[r2SCAN+rVV10] NaBi5Ta4O18 (Cm): me* = 0.85 m_e
[G0W0 with spin-orbit coupling] Cs2Ag2ZrTe4 (C222): calculated band gap = 2.37 eV
[r2SCAN] AlTa3N4 (Pm-3m): volume = 10.3 Å³/atom
[r2SCAN, against HSE06's band edges] SiP2O7 (P63/m), interstitial Mn: donor energy level below the bottom of the conduction band = 2.91 eV, acceptor ionization energy ΔEA from the valence band edge = 5.28 eV, deepest defect transition level, from the nearer of the VBM and CBM = 3.05 eV
[r2SCAN] double perovskite Sr2SmSbO6 (remark: 4f moments left out): total magnetic moment per atom = 0.00 μB per atom
[r2SCAN] La2SnO5 (Pnma), (010) surface: E_surf = 0.96 J m⁻²
[a hydrogen-like model (on r2SCAN+rVV10's band mass)] Ba2ZnSb2 (Ibam), vacancy on the Sb sublattice (VSb) (remark: a hydrogen-like estimate): EC − ED (HSE06) = 0.03 eV
[r2SCAN] Y4ZnSi3 (Pmm2): formation energy = -0.78 eV atom⁻¹
[r2SCAN] (100) Sn4Se3S surface (Pmn2_1): E_surf = 0.17 J m⁻²
[r2SCAN] SrRh2Ga2 (Fddd), (111) surface: work function φ = 3.15 eV
[r2SCAN] (01-12) Ga2Al4O9 surface (P-3c1): E_surf = 1.79 J m⁻²
[r2SCAN+D4] (0001) Pr3P2 surface (R-3m): work function φ = 3.31 eV
[r2SCAN+rVV10] CaPdCu (Imma): total magnetic moment per atom = 0.00 μB per atom
[r2SCAN] BaGdO2 (R-3m): maximum magnetic moment on an individual atom = 6.89 μ_B, magnetization = 0.00 T, modulus of the electron spin polarization P(EF) = 0.00 %, energetic preference for ferromagnetism over the lowest-lying alternative ordering = -8 meV per magnetic atom
[DD-r2SCANH with spin-orbit coupling] Cu8Ga7SbO16 (C2/m): calculated band gap = 2.69 eV
[PBEsol] (001) HfPtZn surface (Cmcm): work function φ = 4.28 eV
[r2SCAN] Ni: density = 9.26 g/cc, E_coh per atom = 4.65 eV atom⁻¹, total density of states (TDOS) at EF = 1.179 per eV per atom [experimental value: density = 8.91 g/cm³ (300 K, bulk), cohesive energy = 4.435 eV per atom (sublimation energy)]
[r2SCAN] Ag5Sn2 (C2/c): compression modulus = 82 GPa
[r2SCAN+rVV10] (10-11) Fe3Al2Ge surface (P6_3/mmc): E_surf = 1.85 J m⁻²
[r2SCAN] AgCuIn2Sn2S8 (Imm2): compression modulus = 74 GPa
[r2SCAN] ZnNi2O3(O2) (C2/m), (20-1) face: E_surf = 0.48 J m⁻²
[r2SCAN+rVV10] Hf2Sb3Te (Pnnm), (100) surface: E_surf = 0.84 J m⁻²
[optB86b-vdW] 1T-PtSe2 (P-3m1): density = 9.49 g/cc, energy above the convex hull of competing phases = -91 meV per atom, total density of states (TDOS) at EF = 0.26 per eV per atom [experimental value: density = 9.53 g/cm³]
[rev-vdW-DF2] HfTeSe (P3m1): elongation of the equilibrium crystal shape = 1, flatness of the crystal's equilibrium form = 3.48, surface area fraction of the dominant form on the equilibrium crystal shape = 57 %, ⟨γ⟩_Wulff = 0.35 J m⁻², 5 nm particle formation energy = -0.969 eV atom⁻¹, Wulff shape sphericity Ψ = 0.73